Simulation summary

At the transition-state theory on r2SCAN+rVV10 level, the reaction HfCp2Me2 → Hf(C5H5)Me2* + C5H5* (HfCp2Me2 = bis(cyclopentadienyl)dimethylhafnium) on TiN (100), bare (cell footprint 1.16 nm², gas pressure set to 10 Pa) (remark: this method missed its lab check on sticking probabilities) shows an Arrhenius activation energy of the reaction from the adsorbed state at 250 °C of 1.26 eV, a base-10 logarithm of the Arrhenius A factor for reaction from the adsorbed precursor state in s⁻¹ at 250 °C of 12.2, a log10 k_fwd (k_fwd in s⁻¹, adsorbed reactant) at 250 °C of 0.0, a log10 of the rate constant of the reverse reaction in s⁻¹ at 250 °C of -1.1 and a log₁₀ of the forward reaction rate per surface site (s⁻¹) at 250 °C, back reaction ignored of -5.3.
At the transition-state theory on rev-vdW-DF2//r2SCAN+rVV10 level, the reaction Mo(NtBu)2(NMe2)* + H2 → MoH(NtBu)2* + HNMe2 on amorphous Si3N4 with 4.3 NH2 and 4.3 NH per nm², carrying the product of N-H* + Mo(NtBu)2(NMe2)2 → N-Mo(NtBu)2(NMe2)* + HNMe2 (cell footprint 2.33 nm², gas pressure set to 10 Pa) (remark: not checked against measurements; its edge-sharing tetrahedra may be unusually reactive; one patch of a glass that a learned potential made; the adsorbed and transition states count from slightly different forms of the surface; the reference surface relaxed to a lower form; the slab has a lower form) shows an Arrhenius activation energy of the reaction from the adsorbed state at 250 °C of 1.39 eV and a log10 k_fwd (k_fwd in s⁻¹, adsorbed reactant) at 250 °C of -3.3.
At the transition-state theory on HSE06-D3(BJ)//r2SCAN+rVV10 level, the reaction O-H* + RuCp2 → O-Ru(C5H5)* + CpH (RuCp2 = bis(cyclopentadienyl)ruthenium) at a full inhibitor layer of bis(dimethylamino)dimethylsilane (bound by SiMe2(NMe2)2 + H* → SiC4H12N* + C2H7N; 2.1 per nm²), less one molecule per cell, on amorphous SiO2 with 4.1 OH per nm² (1.45 nm² cell, gas at 10 Pa) (remark: not checked against measurements; one patch of a glass that a learned potential made; the reference layer relaxed to a lower form; the slab has a lower form; with estimated vibrations) shows an Arrhenius activation energy of the reaction from the adsorbed state at 250 °C of 2.51 eV, a log10 k_fwd (k_fwd in s⁻¹, adsorbed reactant) at 250 °C of -12.6, a log10 of the rate constant of the reverse reaction in s⁻¹ at 250 °C of 5.5, an Arrhenius activation energy of the gaseous product's desorption step, 250 °C of 0.94 eV, a log10 of the rate coefficient for desorption of the gaseous product in s⁻¹ at 250 °C of 8.9 and a log10 of the reaction probability at 250 °C of -22.2.
At the transition-state theory on r2SCAN+rVV10 level, the reaction O-H* + HfCp(NMe2)3 → O-Hf(C5H5)(NMe2)2* + HNMe2 (HfCp(NMe2)3 = (cyclopentadienyl)tris(dimethylamido)hafnium) at a full inhibitor layer of iodoethane (bound by EtI → C2H5* + I*; 1.7 per nm²), less one molecule per cell, on non-crystalline HfO2 with 6.7 surface OH groups per square nanometer (cell footprint 1.19 nm², gas pressure set to 10 Pa) (remark: not checked against measurements; one patch of a glass that a learned potential made; with estimated vibrations) shows an Arrhenius activation energy of the reaction from the adsorbed state at 250 °C of 0.45 eV, a base-10 logarithm of the Arrhenius A factor for reaction from the adsorbed precursor state in s⁻¹ at 250 °C of 11.8, a log10 k_fwd (k_fwd in s⁻¹, adsorbed reactant) at 250 °C of 7.4 and a log10 of the reaction probability at 250 °C of -0.6.
According to transition-state theory on r2SCAN+rVV10, the reaction O-H* + SiMe3(NMe2) → O-SiMe3* + HNMe2 (SiMe3(NMe2) = (dimethylamino)trimethylsilane) on amorphous Si2N2O with 1.7 NH2, 3.4 OH and 3.4 NH per nm² (1.18 nm² cell, gas at 10 Pa) (remark: this method missed its lab check on sticking probabilities; its edge-sharing tetrahedra may be unusually reactive; one patch of a glass that a learned potential made; the slab has a lower form) has an Arrhenius activation energy of the reaction from the adsorbed state at 250 °C of 0.56 eV, a base-10 logarithm of the Arrhenius A factor for reaction from the adsorbed precursor state in s⁻¹ at 250 °C of 11.4, a log10 k_fwd (k_fwd in s⁻¹, adsorbed reactant) at 250 °C of 6.0, a log10 of the rate constant of the reverse reaction in s⁻¹ at 250 °C of -0.1 and a log10 of the reaction probability at 250 °C of -5.3.
According to transition-state theory on HSE06-D3(BJ)//r2SCAN+rVV10, the reaction OH* + imidazole → N2C3H3* + H2O on non-crystalline Al2O3 with 7.2 surface OH groups per square nanometer (cell footprint 1.11 nm², gas pressure set to 10 Pa) (remark: r2SCAN+rVV10 missed its lab check on sticking probabilities; one patch of a glass that a learned potential made; other bonds change too; the slab has a lower form) has an Arrhenius activation energy of the reaction from the adsorbed state at 250 °C of 1.33 eV, a log10 k_fwd (k_fwd in s⁻¹, adsorbed reactant) at 250 °C of -1.0, a log10 of the rate constant of the reverse reaction in s⁻¹ at 250 °C of 12.3 and a log10 of the reaction probability at 250 °C of -9.1.
At the transition-state theory on r2SCAN+rVV10 level, the reaction Ru(EtCp)2 → C14H17Ru* + H* (by C-H scission; Ru(EtCp)2 = bis(ethylcyclopentadienyl)ruthenium) at a full inhibitor layer of ethanol (bound by EtOH → C2H5O* + ½ H2; 5.7 per nm²) on bare Ru(0001) (1.57 nm² cell, gas at 10 Pa) (remark: not checked against measurements; the inhibitors move aside, over an unknown barrier; with estimated vibrations) shows an Arrhenius activation energy of the reaction from the adsorbed state at 250 °C of 1.22 eV, a base-10 logarithm of the Arrhenius A factor for reaction from the adsorbed precursor state in s⁻¹ at 250 °C of 12.8, a log10 k_fwd (k_fwd in s⁻¹, adsorbed reactant) at 250 °C of 1.1, a log10 of the rate constant of the reverse reaction in s⁻¹ at 250 °C of 3.9 and a log10 of the reaction probability at 250 °C of -11.9.
According to transition-state theory on rev-vdW-DF2//r2SCAN+rVV10, the reaction [C5H7O2]* + MoCl5 → Cl* + [C5H7O2]MoCl4* at a full inhibitor layer of acetylacetone (enol) (bound by Hacac → C5H7O2* + ½ H2; 2.7 per nm²) on clean W(110) surface (cell footprint 1.48 nm², gas pressure set to 10 Pa) (remark: not checked against measurements; a lower path may exist; from a constrained structure, not a true saddle; the top may be a constrained point on the way into the layer; with estimated vibrations) has an Arrhenius activation energy of the reaction from the adsorbed state at 400 °C of 0.84 eV, a log10 k_fwd (k_fwd in s⁻¹, adsorbed reactant) at 400 °C of 7.3 and a log₁₀ of the forward reaction rate per surface site (s⁻¹) at 400 °C, back reaction ignored of 0.9.